Computed values

| Compound | Space group | Case | Functional | Result |
|---|---|---|---|---|
| rock-salt indium(III) nitride | Fm$\bar{3}$m, No. 225 | in the unit cell of ScN | DFT-LDA | Hill shear modulus 157.8 GPa; Hill Young's modulus E$_H$ 409.9 GPa; c$_{11}$ 581.3 GPa; c$_{12}$ 219.0 GPa; c$_{44}$ 143.9 GPa |
| tetragonal BaPbHf$_2$O$_6$ | I$\bar{4}$2m, No. 121 | - | SevenNet-0 (machine-learned potential) | V/N 14.5 Å³ per atom |